DFT results

With r²SCAN+U+rVV10, we obtain for AsCuO4 (space group Cmmm, #65) a magnetization M of 0.00 μB per atom.

With r²SCAN+U, we obtain for K2CuV2O8 (space group P4bm) a magnetization M of 0.00 μB per atom.

Calculations on O3RaTh (space group Pm-3m, #221) with r²SCAN+rVV10 yield a magnetization M of 0.00 μB per atom.

Calculations on Mg2CdZnS4 (space group Pmn21) with r2SCAN meta-GGA yield a magnetization M of 0.00 μB per atom.

With r2SCAN meta-GGA, we obtain for Ru2TlAs2 (space group I4/mmm) a magnetization M of 0.00 μB per atom.

With r2SCAN meta-GGA, we obtain for Ba2GaSbO6 (space group Fm-3m) a magnetization M of 0.00 μB per atom.

Calculations on B8C8Nd7S3SeTe (space group Aea2, #41) with r²SCAN+rVV10 (remark: 4f moments left out) yield a magnetization M of 0.00 μB per atom.

With r2SCAN meta-GGA, we obtain for Mg2Pt23Ti3 (space group R-3m, #166) a magnetization M of 0.00 μB per atom.

With r2SCAN meta-GGA, we obtain for CCuLa47Ni15 (space group Cm, #8) (remark: the magnetic order is undecided) a magnetization M of 0.01 μB per atom.

Calculations on AsRbS5Se (space group Pmn21, #31) with r²SCAN+rVV10 yield a magnetization M of 0.00 μB per atom.

Calculations on CaCu3Co4O12 (space group Im-3) with r2SCAN meta-GGA (remark: the magnetic order is undecided) yield a magnetization M of 0.05 μB per atom.

Calculations on Au2ErTm (space group Amm2, #38) with r2SCAN meta-GGA (remark: 4f moments left out) yield a magnetization M of 0.00 μB per atom.